rhombohedral In2Mg3Li3 (R3m, rhombohedral) by DFT-r2SCAN => per-atom electron population of the occupied In(5s) states 1.5, occupied In 5s band centre relative to EF -5.81 eV, per-atom electron population of the occupied In(5p) states 3.8, occupied In 5p band centre relative to EF -2.04 eV
orthorhombic Ag3PtBa4 (Pmm2, orthorhombic) by DFT-r2SCAN => second-order elastic constant C11 44.2 GPa, second-order elastic constant C12 21.0 GPa, second-order elastic constant C13 18.4 GPa, second-order elastic constant C22 44.3 GPa, second-order elastic constant C23 21.5 GPa, second-order elastic constant C33 36.6 GPa
rhombohedral Co8NbHf3 (R3m, rhombohedral) by DFT-r2SCAN => DOS at EF with SOC 0.66 per eV per atom, cohesive energy including spin-orbit coupling 5.33 eV per atom
cubic InCuSc2 (Fm-3m, cubic) by DFT-r2SCAN => per-atom electron population of the occupied Sc(3d) states 1.8, occupied Sc 3d band centre relative to EF -1.77 eV, per-atom electron population of the occupied Cu(3d) states 9.7, occupied Cu 3d band centre relative to EF -3.01 eV, per-atom electron population of the occupied In(5s) states 1.3, occupied In 5s band centre relative to EF -6.16 eV
orthorhombic GaCoTb (Pnma, orthorhombic) by DFT-r2SCAN => per-atom electron population of the occupied Ga(4p) states 2.3, occupied Ga 4p band centre relative to EF -2.53 eV
stannite ZnCu2GeTe4 by r2SCAN+rVV10 => abs(CQ) for Zn 1.82 MHz, highest nuclear quadrupole resonance frequency of zinc 0.545 MHz, Ge-site Vzz 0.36 ×10²¹ V/m², (Vxx − Vyy)/Vzz at the Ge site 0.00, abs(CQ) for Ge 1.69 MHz, highest nuclear quadrupole resonance frequency of germanium 0.281 MHz
Y20Si12C (P2/m) by DFT-r2SCAN => mean atomic volume 24 Å3/atom
orthorhombic Sn5Pd6La3 (Pmmn, orthorhombic) by DFT-r2SCAN => mean atomic volume 22 Å3/atom
tetragonal Ir2RhTi3 (P4/mmm, tetragonal) by DFT-r2SCAN => average interband dielectric loss factor ε″ over the 800–2500 nm band 21
tetragonal GaRhSc2 (P4/mmm, tetragonal) by DFT-r2SCAN (remark: metallic, and in good metals electrons carry most of the heat) => K/μ 2.58, compressional wave velocity 5.20 km s⁻¹, transverse wave speed cT 2.63 km s⁻¹, average speed of sound 2.95 km s⁻¹, Debye temperature θD 337 K, minimum lattice contribution to the thermal conductivity 0.86 W/(m K)
SrMg9Pt2 (I41/amd) by DFT-r2SCAN => absorption cross section per particle volume (C_abs/V) for a small sphere immersed in water, 400 to 700 nm 22 μm²/μm³, absorption cross section per particle volume (C_abs/V) for a small sphere immersed in water, 700 to 1350 nm 3.3 μm²/μm³
tetragonal Sn2PtRhLa (P4/nmm, tetragonal) by DFT-r2SCAN => mean atomic volume 22 Å3/atom
tetragonal Zn6AuTi (P4/mmm, tetragonal) by DFT-r2SCAN => Ti-site Vzz 0.85 ×10²¹ V/m², (Vxx − Vyy)/Vzz at the Ti site 0.00, abs(CQ) for Ti 5.05 MHz, highest nuclear quadrupole resonance frequency of titanium 1.08 MHz
orthorhombic AgSbSiO5 (Pnna, orthorhombic) by DFT-r2SCAN => closest Si–O contact distance 1.61 Å, closest Sb–O contact distance 1.93 Å, closest Ag–O contact distance 2.46 Å
WMo2Se2S4 (P-6m2) by r2SCAN+rVV10 => W-site Vzz -14.1 ×10²¹ V/m², (Vxx − Vyy)/Vzz at the W site 0.00, Mo-site Vzz -8.19 ×10²¹ V/m², (Vxx − Vyy)/Vzz at the Mo site 0.00, abs(CQ) for Mo 4.36 MHz, highest nuclear quadrupole resonance frequency of molybdenum 1.31 MHz
monoclinic GaInAg2Te2Se2 (C2, monoclinic) by r2SCAN+rVV10 shifted to the HSE06 gap => refractive index at 589 nm for light polarized along b 3.19, n(589 nm) at 20° from c 3.25, n (λ = 589 nm, E at 64° to a) 3.26
NbPd6Sn (P4/mmm) by DFT-r2SCAN => bulk elastic modulus 184 GPa
tetragonal Zn12Mg (I4/mmm, tetragonal) by DFT-r2SCAN => smallest zinc–zinc separation d_min 2.55 Å, closest Mg–Zn contact distance 3.07 Å
HfZr3Co8 (R3m) by DFT-r2SCAN (remark: metallic, and in good metals electrons carry most of the heat) => K/μ 2.11, compressional wave velocity 5.49 km s⁻¹, transverse wave speed cT 2.96 km s⁻¹, average speed of sound 3.30 km s⁻¹, Debye temperature θD 409 K, minimum lattice contribution to the thermal conductivity 1.1 W/(m K)
monoclinic PuTlGeS3 (P2_1/m, monoclinic) by r2SCAN+rVV10 => per-atom electron population of the occupied Tl(6s) states 1.9, thallium 6s band centre (filled states only, valence band top at zero) -5.21 eV, per-atom electron population of the occupied Tl(6p) states 0.9, per-atom electron population of the occupied Pu(6d) states 2.0, per-atom electron population of the occupied Pu(5f) states 5.3, plutonium 5f band centre (filled states only, valence band top at zero) -0.68 eV
trigonal Fr6Po2O (P-3m1, trigonal) by r2SCAN+rVV10 => ΔHf -1.1 eV per atom
Y2MgN (P63/mmc) by DFT-r2SCAN => closest Y–N contact distance 2.41 Å, smallest magnesium–magnesium separation d_min 3.48 Å
orthorhombic CrNbSi (Pnma, orthorhombic) by DFT-r2SCAN => mean atomic volume 15 Å3/atom
orthorhombic UZnCsS3 (Cmcm, orthorhombic) by r2SCAN+rVV10 => abs(CQ) for Zn 15.0 MHz, highest nuclear quadrupole resonance frequency of zinc 4.51 MHz
ScZr2Pt (Immm) by DFT-r2SCAN => Sc-site Vzz 0.92 ×10²¹ V/m², (Vxx − Vyy)/Vzz at the Sc site 0.82, abs(CQ) for Sc 4.92 MHz, highest nuclear quadrupole resonance frequency of scandium 0.979 MHz, Zr-site Vzz 9.43 ×10²¹ V/m², (Vxx − Vyy)/Vzz at the Zr site 0.39
triclinic IrEr6I10 (P-1, triclinic) by r2SCAN+rVV10 => second-order elastic constant C45 1.0 GPa, second-order elastic constant C46 -1.2 GPa, second-order elastic constant C56 -0.4 GPa
monoclinic MgCa3Ba6 (P2_1/m, monoclinic) by DFT-r2SCAN => ΔHf 0.0 eV per atom
tetragonal Ru5VHf2B2 (P4/mbm, tetragonal) by DFT-r2SCAN => mean atomic volume 13 Å3/atom
ScPtIn5 (P4/mmm) by DFT-r2SCAN => ρλ product along the least favorable axis 27.7 ×10⁻¹⁶ Ω m²
tetragonal Sn4CoMn (I422, tetragonal) by DFT-r2SCAN => plasma energy 2.16 eV, √⟨v_F²⟩ 3.81 ×10⁵ m/s, electrical resistivity times electron MFP 44.3 ×10⁻¹⁶ Ω m², lowest Drude plasma frequency 1.77 eV, largest principal value of ωp 2.33 eV, figure of merit ρλ along the optimal transport axis 40.5 ×10⁻¹⁶ Ω m²
tetragonal CuPtLaGe2 (P4/nmm, tetragonal) by DFT-r2SCAN => absorption cross section per particle volume (C_abs/V) for a small sphere immersed in water, 400 to 700 nm 18 μm²/μm³, absorption cross section per particle volume (C_abs/V) for a small sphere immersed in water, 700 to 1350 nm 7.9 μm²/μm³
tetragonal AlIr4Y2Ge3 (P-4m2, tetragonal) by DFT-r2SCAN => shear modulus 42.7 GPa, tensile modulus 118 GPa, negative ratio of transverse to axial strain 0.39, crystallographic density Dx 11.2 g/cm^3, B 172 GPa, universal anisotropy index (5G_V/GR + KV/KR − 6) 0.58